Compound & Symmetry & System & Method & Volume per atom [Å³ per atom] \\
\hline
Ba1 Hf4 O12 Pb1 Sr2 & I4/mmm, #139 & (001) in-plane biaxial strain of +1% & PET-OMat-S (machine-learned potential) & 14.6 \\